Computed values

compound, case, method, remark, "vertical PL energy, conduction band electron captured by the defect at q = +2 [eV]", "vertical valence-band-to-defect transition energy, initial charge +2 [eV]"
AlN, "substitutional Ca impurity at the Al site neighboring a N vacancy defect, M_tot = 0 μ_B at q = +2, M_tot = 1 μ_B at q = +1", DFT (r2SCAN), such energies were too low in their lab check, 2.91, 1.99